DFT results

Formula & System & Theory & Remark & Energy of the transition state relative to the neutral dangling bond alone, H2 in the gas and a hole at the valence edge of Si [eV] & Energy of the final state relative to the neutral dangling bond alone, H2 in the gas and a hole at the valence edge of Si [eV] \\
\hline
a Si dangling bond (backed by three Si) near the interface of HfSiO4 on Si(001) & 0.6 Å into the Si from interface 1, the upper (001) face of Si against HfSiO4, total charge +1, reaction: Si-H + H in a bond of the channel → bare Si + H2 & HSE06 & one path at one site in one model; the H2 is bound to the site; this method missed its lab check & 0.34 & -0.16 \\